Computed values

When the reaction O-H* + Mo(MeCp)(CO)2(NO) → O-Mo(CO)2(NO)* + MeCpH (Mo(MeCp)(CO)2(NO) = dicarbonyl(methylcyclopentadienyl)(nitrosyl)molybdenum) at a full inhibitor layer of acetic acid (bound by AcOH + OH* → C2H3O2* + H2O; 3.4 per nm²), less one molecule per cell, on amorphous SiO2 surface bearing 4.1 OH groups per nm² (supercell area 1.45 nm², p_gas = 10 Pa) is calculated with transition-state theory on ωB97M-V//r2SCAN+rVV10 (remark: not checked against measurements; a higher saddle may lie on the way; an unconfirmed saddle; one patch of a glass that a learned potential made; the slab has a lower form; with estimated vibrations), the log10 of the forward rate constant from the adsorbed state (s⁻¹) at 250 °C is -6.0.

We ran transition-state theory on optB88-vdW//r2SCAN+rVV10 on the reaction O-[C6H11]* + MoCl5 → O-MoCl4* + [C6H11]Cl* at a full inhibitor layer of 3-hexyne (bound by hexyne + H* → C6H11*; 2.8 per nm²) on native cobalt oxide, modelled as wurtzite CoO(0001) with 5.7 bridging OH/nm² (supercell area 1.40 nm², p_gas = 10 Pa) (remark: not checked against measurements; a higher saddle may lie on the way; an unconfirmed saddle; other bonds change too; the adsorbed precursor is ionized, so this holds only at about one per cell; this method nearly closes the oxide's gap; with estimated vibrations) and found that its log10 of the forward rate constant from the adsorbed state (s⁻¹) at 400 °C is -7.9.

When the reaction Si2Cl6 → Si(SiCl3)Cl2* + Cl* at a full inhibitor layer of aniline (bound by aniline → C6H6N* + ½ H2; 4.5 per nm²) on TiN(100) (clean surface) (supercell area 1.78 nm², p_gas = 10 Pa) is calculated with transition-state theory on rev-vdW-DF2//r2SCAN+rVV10 (remark: not checked against measurements; from a constrained structure, not a true saddle; its electronic state is in doubt; the top may be a constrained point on the way into the layer; with estimated vibrations), the log10 of the forward rate constant from the adsorbed state (s⁻¹) at 400 °C is -3.7.

We ran transition-state theory on rev-vdW-DF2//r2SCAN+rVV10 on the reaction [C4H9S]* + Mo(PhEt)2 → [C4H9S]Mo(PhEt)* + PhEt (Mo(PhEt)2 = bis(ethylbenzene)molybdenum) at a full inhibitor layer of butanethiol (bound by BuSH → C4H9S* + ½ H2; 6.1 per nm²), less one molecule per cell, on bare W(110) (1.48 nm² cell, gas at 10 Pa) (remark: not checked against measurements; from a constrained structure, not a true saddle; the reference layer relaxed to a lower form; with estimated vibrations) and found that its log10 of the forward rate constant from the adsorbed state (s⁻¹) at 250 °C is -39.5.

When the reaction O-H* + AlMe2(OiPr) → O-AlMe2* + iPrOH (AlMe2(OiPr) = isopropoxodimethylaluminium) at a full inhibitor layer of aniline (bound by aniline + OH* → C6H6N* + H2O; 4.5 per nm²), less one molecule per cell, on amorphous Al2O3 surface bearing 7.2 OH groups per nm² (supercell area 1.11 nm², p_gas = 10 Pa) is calculated with transition-state theory on optB88-vdW//r2SCAN+rVV10 (remark: not checked against measurements; from a constrained structure, not a true saddle; one patch of a glass that a learned potential made; the slab has a lower form; the top may be a constrained point on the way into the layer; with estimated vibrations), the log10 of the forward rate constant from the adsorbed state (s⁻¹) at 250 °C is 1.1.

When the reaction [C4H9S]* + Hf(NMe2)4 → NMe2* + [C4H9S]Hf(NMe2)3 (Hf(NMe2)4 = tetrakis(dimethylamido)hafnium) at a full inhibitor layer of butanethiol (bound by BuSH → C4H9S* + ½ H2; 5.0 per nm²), less one molecule per cell, on 0.50 ML O/Mo(110) in the (2×1) phase (3-fold hollow sites) (supercell area 1.82 nm², p_gas = 10 Pa) is calculated with transition-state theory on rev-vdW-DF2//r2SCAN+rVV10 (remark: not checked against measurements; a higher saddle may lie on the way; an inhibitor lifts off the surface, over an unknown barrier; from a constrained structure, not a true saddle; the reference layer relaxed to a lower form; with estimated vibrations), the log10 of the forward rate constant from the adsorbed state (s⁻¹) at 250 °C is -24.3.

We ran transition-state theory on rev-vdW-DF2//r2SCAN+rVV10 on the reaction [C6H5O]* + Ru(EtCp)2 → EtCp* + [C6H5O]Ru(EtCp) (Ru(EtCp)2 = bis(ethylcyclopentadienyl)ruthenium) at a full inhibitor layer of phenol (bound by phenol → C6H5O* + H*; 1.7 per nm²), less one molecule per cell, on amorphous Si3N4 with 4.3 NH2 and 4.3 NH per 100 Å² of surface (supercell area 1.16 nm², p_gas = 10 Pa) (remark: not checked against measurements; from a constrained structure, not a true saddle; its edge-sharing tetrahedra may be unusually reactive; one patch of a glass that a learned potential made; the slab has a lower form; with estimated vibrations) and found that its log10 of the forward rate constant from the adsorbed state (s⁻¹) at 250 °C is -37.2.

When the reaction HfI4 → HfI3* + I* at a full inhibitor layer of ethanol (bound by EtOH → C2H5O* + ½ H2; 5.7 per nm²) on bare Ru(0001) slab (supercell area 1.57 nm², p_gas = 10 Pa) is calculated with transition-state theory on optB88-vdW//r2SCAN+rVV10 (remark: not checked against measurements; an inhibitor lifts off the surface, over an unknown barrier; from a constrained structure, not a true saddle; includes a rearrangement of the surface; other bonds change too; the inhibitors move aside, over an unknown barrier; the top may be a constrained point on the way into the layer; with estimated vibrations), the log10 of the forward rate constant from the adsorbed state (s⁻¹) at 250 °C is 0.8.

When the reaction O-H* + MoO2Cl2 → O-MoO2Cl* + HCl at a full inhibitor layer of ethanol (bound by EtOH + OH* → C2H5O* + H2O; 3.4 per nm²), less one molecule per cell, on OH-terminated a-MoO3 (4.1 OH/nm²) as a model for molybdenum native oxide (supercell area 1.46 nm², p_gas = 10 Pa) is calculated with transition-state theory on ωB97M-V//r2SCAN+rVV10 (remark: not checked against measurements; from a constrained structure, not a true saddle; one patch of a glass that a learned potential made; with estimated vibrations), the log10 of the forward rate constant from the adsorbed state (s⁻¹) at 400 °C is 6.2.

When the reaction Ru(EtCp)2 → Ru(EtCp)* + EtCp* (Ru(EtCp)2 = bis(ethylcyclopentadienyl)ruthenium) on bare Cu(110) slab (supercell area 1.08 nm², p_gas = 10 Pa) is calculated with transition-state theory on rev-vdW-DF2//r2SCAN+rVV10 (remark: this method missed its lab check on sticking probabilities; crowded by its periodic images; the saddle covers only part of the step; with estimated vibrations), the log10 of the forward rate constant from the adsorbed state (s⁻¹) at 250 °C is 1.9.

We ran transition-state theory on ωB97M-V//r2SCAN+rVV10 on the reaction O-H* + MoO2Cl2 → O-MoOCl2(OH)* on GaN(0001), with OH on three in four of the top Ga atoms and H2O on the rest (1.05 nm² cell, gas at 10 Pa) (remark: r2SCAN+rVV10 missed its lab check on sticking probabilities; includes a rearrangement of the surface; other bonds change too; the polar slab has an unscreened field; the slab has a lower form; with estimated vibrations) and found that its log10 of the forward rate constant from the adsorbed state (s⁻¹) at 250 °C is 4.9.

When the reaction Ru(tmm)(CO)3 → Ru(tmm)(CO)2* + CO (Ru(tmm)(CO)3 = tricarbonyl(trimethylenemethane)ruthenium) at a full inhibitor layer of aniline (bound by aniline + OH* → C6H6N* + H2O; 3.3 per nm²) on hydroxylated hexagonal La2O3(0001) slab with a surface OH concentration of 10.0 nm⁻² (supercell area 1.20 nm², p_gas = 10 Pa) is calculated with transition-state theory on optB88-vdW//r2SCAN+rVV10 (remark: not checked against measurements; from a constrained structure, not a true saddle; the slab has a lower form; the surface has many forms, and lower ones may exist; with estimated vibrations), the log10 of the forward rate constant from the adsorbed state (s⁻¹) at 250 °C is -23.7.

When the reaction O-[C3H9Si]* + ZrCp(NMe2)3 → O-Zr(C5H5)(NMe2)2* + [C3H9Si]NMe2 (ZrCp(NMe2)3 = (cyclopentadienyl)tris(dimethylamido)zirconium) at a full inhibitor layer of (dimethylamino)trimethylsilane (bound by SiMe3(NMe2) + H* → SiC3H9* + C2H7N; 2.5 per nm²), less one molecule per cell, on amorphous HfO2 surface bearing 6.7 OH groups per nm² (supercell area 1.19 nm², p_gas = 10 Pa) is calculated with transition-state theory on ωB97M-V//r2SCAN+rVV10 (remark: not checked against measurements; from a constrained structure, not a true saddle; one patch of a glass that a learned potential made; with estimated vibrations), the log10 of the forward rate constant from the adsorbed state (s⁻¹) at 250 °C is -7.2.

We ran transition-state theory on rev-vdW-DF2//r2SCAN+rVV10 on the reaction MoCl5 → MoCl4* + Cl* (opening one of the surface's Si-Si bonds) on Si(110) surface with each topmost Si atom capped by one hydrogen atom (supercell area 1.25 nm², p_gas = 10 Pa) (remark: this method missed its lab check on sticking probabilities; a higher saddle may lie on the way; a spin crossing wasn't calculated; other bonds change too; with estimated vibrations) and found that its log10 of the forward rate constant from the adsorbed state (s⁻¹) at 250 °C is -0.8.